Computed values

* α-cristobalite SiO2(101) with 4.9 single silanols per nm², etch step (*CH2)2(*O)SiF + H2O(g) → (*CH2)(*O)SiF(OH) + *CH3 (H2O breaking the Si-C back bond; CH2 in place of two of the site's O neighbours), 1.63 nm² cell: r2SCAN+rVV10 new Si–O bond length in the product 1.62 Å, new C–H bond length in the product 1.08 Å
* reaction Rh(EtCp)(chd)* → Rh(cyclo[C(CHCH3)CHCHCHCH])(chd)* + H* on Rh(111), chd: 1,3-cyclohexadiene: harmonic transition-state theory on r2SCAN+rVV10//rev-vdW-DF2 (remark: the same calculation in rev-vdW-DF2 missed its lab check on barriers; the slab's lower magnetic state isn't used) log10 kf(200 °C) in s⁻¹ 10.8, log10 kf(300 °C) in s⁻¹ 11.2, log10 kf(400 °C) in s⁻¹ 11.5, 300 °C reverse rate constant per site at unit coverages, log10(k/s⁻¹) -9.6, log10 of the reactive sticking probability at 300 °C 0.0
* polar Pca2₁ phase of HfO2 with 3.12 cat.% Gd and 3.12 cat.% Ta, at zero stress, single quasirandom Hf30GdTaO64 supercell without domain walls, tensor axes: 1 long axis, 3 along P (P = 0 in fluorite): r2SCAN+rVV10 (remark: not checked against measurements) piezoelectric strain constant d33 -2.2 pm/V, piezoelectric strain constant d31 -2.8 pm/V, piezoelectric strain constant d32 -1.8 pm/V, piezoelectric strain constant d15 -2.4 pm/V, piezoelectric strain constant d24 6.8 pm/V, effective thin-film piezoelectric constant d33,f, clamped in plane, along c -3.66 pm/V
* Cu (space group Fm-3m), Ti-H pair (Ti on Cu's site and interstitial H), 108-site supercell, 1.96 Å apart, sharing 4 host neighbours, H beside 5 Cu: RPBE on rescaled r2SCAN geometries (remark: not checked against measurements) binding energy (positive for attraction) 0.137 eV
* surface reaction CH2C(O)O* + O* ⟶ CHC(O)O* + OH* on the Mo(321) slab: harmonic transition-state theory on RPBE//rev-vdW-DF2 log10 of the forward rate constant in site⁻¹ s⁻¹ at 200 °C and unit coverages 0.2, log10 of the forward rate constant in site⁻¹ s⁻¹ at 300 °C and unit coverages 2.4, log10 of the forward rate constant in site⁻¹ s⁻¹ at 400 °C and unit coverages 4.0, 300 °C reverse rate constant per site at unit coverages, log10(k/s⁻¹) 4.0
* interstitial N2 in amorphous InGaZnO_x (In:Ga:Zn = 3:1:1), average over void-adjacent sites, EF = EC, referenced to gas-phase N2: DD-PBE0 (remark: a learned potential made the glass; not checked against measurements; without dispersion) defect formation energy, q = 0 1.19 eV
* amorphous In-Ga-Zn-O (In:Ga:Zn = 4:2:3), In atom (neighbours O at 2.05, 2.13, 2.14 and 2.34 Å; H at 1.77 Å; nearest metal Ga at 3.16 Å; 1.77 Å from the defect) at an O vacancy holding two H (charge 0; as two H on metals; the missing O was bonded to 3 In; nearest metals In at 2.0 Å, In at 2.2 Å, In at 2.3 Å, Ga at 3.0 Å and Zn at 3.1 Å): r2SCAN ΔSCF (remark: not checked against measurements; a learned potential made the glass) ΔBE(In 3d) relative to the In mean in the defect-free film 0.09 eV
* gas-phase dissociative ionization e⁻ + InMeI → InI⁺ + CH3 + 2 e⁻: CCSD(T)//ωB97X-D3(BJ) (remark: not checked against measurements) thermodynamic threshold energy at 0 K 9.39 eV
* MgF2(110), reaction Mg* + 2 F* → Mg vacancy + MgF2(g) at a top Mg atom (originally bonded to 5 F), 1.58 nm² cell: RPBE//r2SCAN+rVV10 (remark: not checked against measurements) desorption energy (E_des) of the etch product 4.37 eV
* interstitial H in amorphous Ga-Zn oxide (Ga:Zn = 1:5), 150-atom sample no. 2: HSE06 (relaxed in HSE06) + transition-state theory with r2SCAN prefactors (remark: a learned potential made the glass; the activation energy is too high, to judge by measurements) log₁₀(D / cm² s⁻¹) in charge state +1 at 100 °C -18.3, log₁₀(D / cm² s⁻¹) in charge state +1 at 200 °C -14.7, log₁₀(D / cm² s⁻¹) in charge state +1 at 300 °C -12.4, log₁₀(D / cm² s⁻¹) in charge state +1 at 400 °C -10.7
* Si (space group Fd-3m), ordered alloy with Sn substituting for 1 of 32 Si atoms, neutral Si31Sn supercell, space group I-43m, (111)[11-2] shear, all other stress components relaxed: DFT (r2SCAN) volumetric strain at a shear strain of 42% -6.8 %
* SiO2/Si0.75Ge0.25(001) stack with the Si0.75Ge0.25 coherently strained to silicon, Si dangling bond (backed by three Si) with As in place of the Si (charge 0; 0.6 Å into the Si0.75Ge0.25 from the interface; nearest its centre are As at 0.0 Å, Si at 2.4 Å and Si at 2.4 Å) in a stack: PBEsol on HSE06 geometries (remark: atoms' shifts narrowly missed their lab check; one small model of the interface; the alloy is an ordered stand-in) initial-state shift in the 1s binding energy of one oxygen atom caused by the defect centered 3.9 Å away -0.02 eV, defect-induced initial-state Si 2p binding-energy shift averaged over 2 atoms 3.9 Å from the defect center 0.01 eV, initial-state shift in the 2p binding energy of one silicon atom caused by the defect centered 4.0 Å away 0.01 eV, initial-state shift in the 1s binding energy of one oxygen atom caused by the defect centered 4.0 Å away -0.02 eV, initial-state shift in the 2p binding energy of one silicon atom caused by the defect centered 4.1 Å away 0.01 eV, initial-state shift in the 1s binding energy of one oxygen atom caused by the defect centered 4.1 Å away 0.00 eV
* zinc blende AlN with Zn on 16.7% of the cation sites and Zr on 16.7% of the cation sites, stress-free, one quasi-random Al32Zn8Zr8N48 cell: r2SCAN+rVV10 (remark: not checked against measurements) unit-cell dimension a 4.501 Å
* Ge4Se3S (space group P-1), interstitial Cr, an ordered alloy: r2SCAN+rVV10 with HSE06 band edges (remark: a lower state may be missing; a charge may not be stable; a further charge may be stable) highest stable charge q 3 e
* Ti(NH)F* dissociation to TiNF* + H* on the TiN(100) surface exposing both N and Ti: harmonic transition-state theory on optB88-vdW//rev-vdW-DF2 (remark: the same calculation in rev-vdW-DF2 missed its lab check on barriers; the barrier may be too low, as DFT didn't follow the whole path) log10 kf(200 °C) in s⁻¹ 2.7, log10 kf(300 °C) in s⁻¹ 4.4, log10 kf(400 °C) in s⁻¹ 5.6, 300 °C reverse rate constant per site at unit coverages, log10(k/s⁻¹) 11.7
* AsGa (space group F-43m), substitutional Ge on the As site at the (111) extrinsic stacking fault, net charge -1, measured from its energy in the bulk on whichever side of the polar fault is lower in energy: r2SCAN (VASP) (remark: not checked against measurements; uncertain by about 0.005 eV from the potential step across the fault) segregation energy in a cubic-stacked layer 1.2 Å from the fault centre towards the cation face 0.010 eV, site energy E_site in hexagonal (ABA) stacking at a distance of 2.0 Å from the central plane of the fault in the anion-face direction 0.016 eV, segregation energy in a hexagonally stacked layer 4.5 Å from the fault centre towards the cation face 0.017 eV, site energy at 5.3 Å from the fault center toward the anion face (cubic stacking) 0.008 eV, site energy at 8.6 Å from the fault center toward the anion face (cubic stacking) 0.000 eV
* the reactant complex of the gas-phase protolysis WH2Cp2 + HCOOH → WH2(HCOO)Cp + CpH, singlet: r2SCAN-D4//ωB97X-D3(BJ) (remark: not checked against measurements) enthalpy change from the free reactants at 298 K -40.5 kJ mol⁻¹
* vacuum-separated ZrO2 (100) slab containing 10 cation planes and constructed from the tetragonal structure (space group P42/nmc), bare slab, Miller indices for a 3.6 × 3.6 × 5.2 Å cell: one-shot HSE06 on r2SCAN+rVV10 orbitals and geometries (remark: not checked against measurements; it may have no barrier to the lower form; only metastable) specific surface energy (mean of both faces) 1.5 J/m², E_rel (reference: bulk monoclinic P21/c) 451.9 meV per cation
* otherwise hydrogen-covered germanium (001)-(2×1) surface, reaction SiH2* → Si* + H2(g) (elimination from an adsorbed fragment; the group's H leaves with one of its own H atoms) bridging neighbouring atoms of two dimers in one row (Ge and Ge), slab model with a 2.56 nm² lateral cell: ωB97M-V//r2SCAN+rVV10 with a CCSD(T) cluster correction (remark: not checked against measurements) barrier height 2.14 eV, reverse activation barrier measured from the adsorbed final state 0.85 eV
* amorphous In-Ga-Zn-O (In:Ga:Zn = 1:3:2), O atom (bonded to 2 Ga and 1 Zn; to 3 Ga and 1 Zn without the defect; 3.50 Å from the defect) at interstitial H (charge -1; as a hydroxyl; nearest metals Ga at 2.4 Å, Zn at 2.7 Å, Ga at 2.9 Å, In at 3.1 Å and In at 3.2 Å): LAK on r2SCAN geometries (remark: such values missed their lab check; a learned potential made the glass; metals trap two of the electrons, and in HSE06 such forms are almost never as stable as charge +1; includes a lasting rearrangement of the glass) ¹⁷O C_Q 3.35 MHz
* one Mo atom on free-standing monolayer 1H-MoS2 with O in place of one S of the upper face: HSE06+rVV10 on r2SCAN+rVV10 geometries (remark: not checked against measurements; a trap on the path costs more to leave; from below, a trap on the path costs more to leave; assumes that the spin changes freely) top-to-bottom penetration barrier (Eb) from the as-landed adsorbed state 1.78 eV, ΔE‡ for upward passage through the sheet, relative to the landing site on the lower face 1.66 eV
* gaseous CHCl2Br, name: bromodichloromethane: ωB97X-D3(BJ) C Hirshfeld charge -0.01 e, H Hirshfeld charge 0.07 e, per-atom Cl Hirshfeld charge -0.02 e, Br Hirshfeld charge -0.01 e
* Pd (space group Fm-3m), (111) coherent twin boundary, 3% compressive strain normal to the plane, including the work done against the constant normal stress: RPBE on r2SCAN geometries (remark: not checked against measurements) fault energy per unit area 81.6 mJ/m²
* amorphous In-Ga-Zn-O (In:Ga:Zn = 1:2:1), Ga atom (neighbours O at 1.75, 1.83, 1.84 and 2.17 Å; nearest metal Ga at 2.77 Å; 2.64 Å from the defect) at an O vacancy (charge +2; the missing O was bonded to 3 Ga; nearest metals Ga at 2.5 Å, Ga at 2.6 Å, Ga at 2.8 Å, Zn at 3.5 Å and Ga at 3.6 Å): DFT (r2SCAN) (remark: not checked against measurements; a learned potential made the glass; includes a lasting rearrangement of the glass; without the cell's charged background, about 0.2 eV higher per unit of positive charge; with the core hole its sign may differ) initial-state Ga 1s binding energy relative to the average for gallium in the defect-free film 0.39 eV, Ga 1s binding energy shift in the initial-state approximation, relative to the same atom without the defect 0.68 eV